Computed values

compound, symmetry, system, functional, remark, surface formation energy [J m⁻²]
(SF6)(F2), R-3, (10-10) surface plane, r2SCAN+rVV10, perhaps lowered by a distortion, 0.1